DFT results

formula & space group & case & method & remark & result \\
\hline
Na2Te2O5 & C2/c, #15 & - & r2SCAN & - & ε∞ 3.59; ε_ion 14.3; refractive index 1.90; n_max − n_min 0.267; normal-incidence reflectance below the band gap 0.096; optical polarizability 15.1 Å³ per formula unit \\
Ni5SnO10B2 & Pnma, #62 & - & r²SCAN+U & - & vibrational contribution to the free energy at 50 K 84 meV atom⁻¹; vibrational contribution to the free energy at 100 K 83 meV atom⁻¹; vibrational contribution to the free energy at 200 K 76 meV atom⁻¹; vibrational contribution to the free energy at 298 K 63 meV atom⁻¹; vibrational contribution to the free energy at 600 K -10 meV atom⁻¹; vibrational contribution to the free energy at 1000 K -159 meV atom⁻¹ \\
CdMgSeS & P3m1, #156 & - & r²SCAN+rVV10 & - & shortest Mg–S bond length 2.49 angstrom; shortest Cd–S bond length 2.54 angstrom; shortest Mg–Se bond length 2.57 angstrom \\
Zn2GaSbO6 & R3 & - & r2SCAN & signs depend on the cell's orientation & piezoelectric matrix element e11 (stress-charge form) -0.11 C/m²; piezoelectric matrix element e14 (stress-charge form) 0.02 C/m²; piezoelectric matrix element e15 (stress-charge form) -0.17 C/m²; piezoelectric matrix element e22 (stress-charge form) 0.05 C/m²; piezoelectric matrix element e31 (stress-charge form) -0.17 C/m²; piezoelectric matrix element e33 (stress-charge form) 0.67 C/m² \\
Ti2AlC & R-3m & - & r2SCAN & - & Tc (μ* = 0.10) 0.00 K; Tc (μ* = 0.16) 0.00 K \\
Li3VO4·8H2O & P1, #1 & holes in the valence band & r²SCAN with spin–orbit coupling & The holes are so heavy that they may hop rather than move in bands, which the calculation assumes & thermoelectric power (TEP) at 900 K with doping of 1e+18 per cubic centimetre 856 μV K⁻¹; thermoelectric power (TEP) at 900 K with doping of 1e+19 per cubic centimetre 657 μV K⁻¹; thermoelectric power (TEP) at 900 K with doping of 1e+20 per cubic centimetre 459 μV K⁻¹; thermoelectric power (TEP) at 900 K with doping of 1e+21 per cubic centimetre 258 μV K⁻¹ \\
monoclinic Cu2GeS3 & - & holes in the valence band & HSE06 with spin–orbit coupling & - & thermoelectric power (TEP) at 900 K with doping of 1e+18 per cubic centimetre 710 μV K⁻¹; thermoelectric power (TEP) at 900 K with doping of 1e+19 per cubic centimetre 517 μV K⁻¹; thermoelectric power (TEP) at 900 K with doping of 1e+20 per cubic centimetre 323 μV K⁻¹; thermoelectric power (TEP) at 900 K with doping of 1e+21 per cubic centimetre 148 μV K⁻¹ \\
Sr2ErRuO6 & P21/c & - & r2SCAN & without LO-TO splitting & highest phonon wavenumber at q = 0 (without LO–TO splitting) 771 1/cm \\
Mo2WSe4S2 & P3m1, #156 & - & r²SCAN with spin–orbit coupling & The undoped crystal's own electrons and holes change the coefficient by 10 μV/K or more up to 10¹⁹ per cm³ at 900 K, and the second set's often at heavier doping and lower temperature too. Those values hang on the gap, and on giving electrons and holes the same relaxation time. r2SCAN usually makes a gap too narrow. HSE06 gives these bands a gap of 1.13 eV & Sa (undoped, 600 K) -362 μV K⁻¹; Sa (undoped, 900 K) -243 μV K⁻¹ \\
ordered Sr0.5Ca0.5P & P-62m, #189 & - & r2SCAN & - & n (E ⊥ c) 2.439; refractive index nc (E ∥ c) 2.956 \\
Zn2MnAl3S8 & R-3m & at 300 K & r2SCAN & metallic, and in good metals electrons carry most of the heat; the lattice part leaves out scattering by electrons, so may be too high & lattice thermal conductivity 8.7 W m⁻¹ K⁻¹; isotopically pure κph 8.8 W m⁻¹ K⁻¹; phonon thermal conductivity κph in grains of size 100 nm 4.8 W m⁻¹ K⁻¹; lattice thermal diffusivity (D_lat) 4.3 mm²/s; isochoric heat capacity Cv 2.02 MJ/(m³ K); specific-heat-weighted anharmonic phonon linewidth in percent of frequency 1.7 \\
ordered Hg0.5Cd0.5S & R3m, #160 & - & r²SCAN+rVV10 & - & shortest Cd–S bond length 2.53 angstrom; shortest Hg–S bond length 2.55 angstrom \\